Mo substituting for Si at the tetragonal WSi2(110)/Ti-terminated TiN(111) coincidence interface, area per solute 0.71 nm², supercell with 4:9 surface cells, rotation angle 0.2°, in-plane strains in TiN of 1.2% and 0.4% by DFT-PBEsol (remark: the same calculation in r2SCAN missed its lab check; an idealized interface, with no sites tried inside the TiN; the conductor would break within itself first) → Rice-Wang change in the work of separation per solute atom (negative if embrittling) (solute on the TiN fracture surface) 2.54 eV
tungsten substituted on a Ti site at the CSL interface between C54-type TiSi2(001) and bcc Ta(110), solute coverage of one atom per 1.18 nm², 6 surface cells matched to 15, twisted by 10.7°, Ta under 1.6% and 0.2% strain, shortest axis taken as a and longest as c by RPBE (remark: the same calculation in r2SCAN missed its lab check; an idealized interface, with no sites tried inside the Ta; the conductor would break within itself first) → Rice-Wang change in the work of separation per solute atom (negative if embrittling) (solute on the Ta fracture surface) 2.60 eV
Mn_Si at the (113) twin boundary in C54 TiSi2, 1 solute atom per 0.72 nm², axes chosen with a < b < c by DFT (r2SCAN) (remark: not checked against measurements; the fracture surfaces are metastable; may depend strongly on the coverage) → Rice-Wang change in the work of separation per solute atom (negative if embrittling) (solute at its most stable site on either fracture surface) 0.17 eV, change in the work of separation per area (solute at its most stable site on either fracture surface) 0.04 J/m², free-surface segregation energy from a substitutional site in bulk TiSi2 (negative if bound) (solute at its most stable site on either fracture surface) -1.53 eV
As at the coincidence boundary between Mo (001) and TiN (001), area per solute 0.79 nm², supercell with 8:9 surface cells, rotation angle 45°, in-plane strains in TiN of -0.7% and -0.7% by DFT (r2SCAN) (remark: this method missed its lab check; an idealized interface, with no sites tried inside the TiN) → Rice-Wang change in the work of separation per solute atom (negative if embrittling) (solute on the TiN fracture surface) 1.80 eV, change in the work of separation per area (solute on the TiN fracture surface) 0.36 J/m²
Ti substituting for Mo at the coincidence interface of tetragonal MoSi2(110) with bcc Ta(110), one solute atom per 1.06 nm², matched at 3:7 surface cells, rotated by 24.7°, Ta strained by 1.4% and -3.1% by DFT-PBEsol (remark: the same calculation in r2SCAN missed its lab check; an idealized interface, with no sites tried inside the Ta; the conductor would break within itself first) → Rice-Wang change in the work of separation per solute atom (negative if embrittling) (solute on the Ta fracture surface) 2.20 eV
θ-CuAl2(001) (Al-terminated)/α-quartz SiO2(0001) (O-terminated) CSL interface with Co in place of Al, area per solute 1.08 nm², supercell with 3:5 surface cells, rotation angle 15°, in-plane strains in SiO2 of 3.5% and -0.4% by DFT-PBEsol (remark: the same calculation in r2SCAN missed its lab check; an idealized interface, with no sites tried inside the SiO2; the partner has distorted; the fracture surfaces are metastable; may depend strongly on the coverage; the conductor would break within itself first; the bare oxygen-rich face may have a lower form) → Rice-Wang change in the work of separation per solute atom (negative if embrittling) (solute on the CuAl2 fracture surface) 0.56 eV
interfacial Sb at coincident Cu(111)/Ru(0001), one solute per 0.72 nm² of interface, lattice-matched at 13:12 surface cells with a 16.1° twist, mismatch strain of -2.7% and -2.7% taken up by Ru by DFT-PBEsol (remark: the same calculation in r2SCAN missed its lab check; an idealized interface, with no sites tried inside the Ru; the conductor would break within itself first) → Rice-Wang change in the work of separation per solute atom (negative if embrittling) (solute on the Cu fracture surface) -1.32 eV
interstitial H at the (11-22) twin boundary in TaN with the WC structure, one segregated atom for every 0.84 nm² of boundary by DFT (r2SCAN) (remark: not checked against measurements; the host has moments that may be an artifact) → Rice-Wang change in the work of separation per solute atom (negative if embrittling) (solute at its most stable site on either fracture surface) -0.64 eV, change in the work of separation per area (solute at its most stable site on either fracture surface) -0.12 J/m², free-surface segregation energy from an interstitial site in bulk TaN (negative if bound) (solute at its most stable site on either fracture surface) -2.15 eV